Simulation summary

PBE0-D3(BJ) predicts that gaseous Hf(NMe2)3(NC4H8) (NC4H8: pyrrolidino) has a shortest Hf-N bond length (center to ligand) of 2.032 Å, a max. Hf-N bond length (central atom to ligand) of 2.039 Å, a q_IAO of the central Hf of 1.37 e and a QTAIM atomic charge q(Hf) at the central atom of 2.45 e.